HSE06 hybrid DFT gives a (001)-oriented surface of nickel zinc oxide Ni4ZnO5 (Immm) (film 7.3 angstroms in thickness) (remark: not the ground state) a largest on-site spin moment of 1.717 μB.
r2SCAN meta-GGA predicts that substitutional Cd on the In site (CdIn) in Pt4In intermetallic (C2/c) (1/6 substitution) has a DOS near E_F (about ±0.4 eV) of 0.604 states/eV per atom.
r2SCAN meta-GGA gives substitutional Cd on the Al site (CdAl) (next to 6 Al, 4 Pt and 4 Rh) in RhPtNiAl3 intermetallic (P4mm) (1/12 substitution) a DOS near E_F (about ±0.4 eV) of 0.357 states/eV per atom.
HSE06 hybrid DFT gives Sr3Na3AsSb2 (P-62m) a density of 3.935 g/cm3, a mean NN distance of 3.160 Å, a cell length a of 8.144 Å, a c of 4.777 Å and an average nearest-neighbor distance around Sr (CN = 11) of 3.595 Å.
r2SCAN+SOC predicts that the neutral Cu vacancy (VCu) in PdCu2 intermetallic (I4/mmm) (Pd-rich case, periodic cell with 27 atoms) has a defect formation energy of 0.93 eV.
r2SCAN meta-GGA gives a (11-20)-oriented surface of BaPtZn intermetallic (P-6m2) (film 17.5 angstroms in thickness) a WF of 2.75 eV.
PET-OMat-S (machine-learned potential) gives a neutral Mo antisite on the Cr site (MoCr) in NbMoCr4 intermetallic (F-43m) (24-atom host supercell, chemical potentials taken from the elemental phases) a defect formation energy of 0.40 eV.
DFT-LDA gives Pb substituting for Mg in Heusler MgNi2In (Fm-3m) (1 in 8) (remark: doubtful: it includes the strain energy of another functional's geometry) a substitution energy of 1.62 eV.
r2SCAN meta-GGA predicts that RhSbS (P2_13) has a mean atomic volume of 18.6 Å³/atom.
HSE06 hybrid DFT predicts that PbSnAgYS4 (P2/m) (remark: doubtful: it includes the strain energy of another functional's geometry) has an energy relative to the composition-weighted average of YAgSn2S4 and YAgPb2S4 in their P2/m forms of -8.822 meV atom⁻¹.
vdW-DF-C09 predicts that a neutral S vacancy in Zr4InC2S (P-6m2) (32-atom cell) has a DOS near E_F (about ±0.4 eV) of 0.314 states/eV per atom.
HSE06 hybrid DFT predicts that Ge substituting for Au in A15 V3Au (Pm-3n) (1 in 8) has a DOS near E_F (about ±0.4 eV) of 0.698 states/eV per atom.
DFT (PBEsol) predicts that V substituting for Ta in Mg3TaPd4 (P4/mmm) (1 in 4) has a DOS near E_F (about ±0.4 eV) of 0.450 states/eV per atom, a spin polarization P close to the Fermi level of 0.42 %, a total spin moment m_s of the cell of 0.818 μB and a largest on-site spin moment of 0.757 μB.
r2SCAN meta-GGA gives Au3Ag2In intermetallic (P2/m) a smallest interatomic separation of 2.853 Å.
HSE06 hybrid DFT gives Sc3Cu3SiSe8 (P-4) a computed band gap of 2.27 eV.
PET-OMAD-S (machine-learned potential) gives Hf2Pt2GaBi intermetallic (I-42d) an E_form of -0.81 eV/atom.
evGW0@PBEsol predicts that strontium indium oxide (P2_1/m) has an onset energy of strong light absorption (abs. coeff. 10/μm) of 4.549 eV, a reflectance (589 nm) of 9.708 %, a n at 589 nm of 1.905, an optical constant k at λ = 589 nm of 0.000, a n at 193 nm of 2.172 and an optical constant k at λ = 193 nm of 0.439.
PET-MAD-S 1.6 (machine-learned potential) predicts that Hg5S2Se2Te (I-4m2) has an E_form of -0.22 eV/atom.
r2SCAN meta-GGA gives the neutral Na vacancy (VNa) in sodium thorium fluoride Na2ThF6 (P-31m) (27-atom host supercell, chemical potentials taken from the elemental phases) a defect formation energy of 7.64 eV.
HSE06 hybrid DFT gives the neutral Sr vacancy (VSr) in Sr2AuBi intermetallic (P4/mmm) (32-atom supercell) a DOS near E_F (about ±0.4 eV) of 0.281 states/eV per atom.
vdW-DF-C09 gives a (10-10)-oriented surface of Mg3Ir2PtIn3 intermetallic (P-62m) (film 13.2 angstroms in thickness) (remark: doubtful: it includes the strain energy of another functional's geometry) a surface formation energy of 1.53 J/m^2.
HSE06 hybrid DFT gives Sb substituting for P (site 1 of 2) in NaP4N7 (C2/c) (1 in 16) a computed largest E_g near the Fermi energy of 4.626 eV and a computed ε(lowest unoccupied) − ε(highest occupied) of 4.626 eV.
r2SCAN+SOC gives Si substituting for Al in CaAl2Te4 (Cccm) (1 in 12) (remark: doubtful: it includes the strain energy of another functional's geometry) a substitution energy of 2.18 eV.
HSE06 hybrid DFT gives Nb8Mn3Fe5 (Pm-3m) (remark: doubtful: it includes the strain energy of another functional's geometry) an energy relative to the composition-weighted average of NbMn and NbFe in their Pm-3m forms of -19.54 meV atom⁻¹.
r2SCAN meta-GGA gives Sn substituting for Ge in BaNi2Ge (P63/mmc) (1 in 8) a substitution energy of 0.46 eV.
PBEsol+D3(BJ) gives a 2D sheet of Ga6Te5Se (Cm) (2-layer) (remark: doubtful) an ionization potential (IP) of 4.75 eV.
r2SCAN meta-GGA gives TaPd intermetallic (P4/mmm) a mean atomic volume of 16.0 Å³/atom.
optB88-vdW predicts that the (101) surface of La9Ga4 (I4/m) (9.3 Å film) has a DOS near E_F (about ±0.2 eV) of 1.166 states/eV per atom.
r2SCAN+D3(BJ)-ATM predicts that a neutral native Hg interstitial (Hg_i) in mercury zinc sulfide Hg5ZnS6 (P3m1) (36-atom host supercell, chemical potentials taken from the elemental phases) has a defect formation energy of 1.39 eV.
MEAM (force field) predicts that NiCu8 intermetallic (I4/mmm) has a mean atomic volume of 11.7 Å³/atom.
DFT (PBEsol) predicts that substitutional Zn on the Ga site (ZnGa) (site 2 of 3) in Sr2Rh3PtGa4 intermetallic (P-4m2) (1/16 substitution) has a substitution energy of 0.55 eV.
DFT (PBEsol) gives the palladium selenide Pd3Se2 (R32) a B_0 of 108 GPa.